First-principles data

Crystal  Space group  System  Method  Theoretical band-gap energy [eV]  lab value
orthorhombic ordered Mg0.5Zn0.5Se0.25Te0.75  Pmm2  -  HSE06@PBE  2.0  -
monoclinic InCu3O2  P2  (100) surface plane, 9.1 Å slab  LDA  0.0  -
orthorhombic W2Mo  Fmmm  (001) surface plane, 6.7 Å slab  PBE  0.0  -
2H-LiNbS2  P63/mmc  -  PBE  0.7  -
monoclinic ordered In0.5Sc0.25Al0.25N  Cm  (010) surface plane, 3.4 Å slab  PBE  1.6  -
monoclinic ordered SnPb3Se2.5S1.5  Pm  -  HSE06  0.3  -
ZnSiN2  R-3m  (11-20) surface, 5.7 Å film  PBE  1.1  -
Sr2PbSnO6  C2/m  -  GW (G0W0 from PBE)  1.5  -
corundum-type Ga2O3  -  -  GLLB-SC  4.4  band gap 5.1 eV (α, corundum)
monoclinic ordered GeS0.125Se0.625Te0.25  Pm  -  GLLB-SC  1.1  -
Bi3SbS2Te4  Cm  -  LDA  0.0  -
trigonal ordered Ge0.75Sn0.25  P3m1  (11-20) surface plane, 6.2 Å layer with hydrogen surface passivation  r²SCAN  2.0  -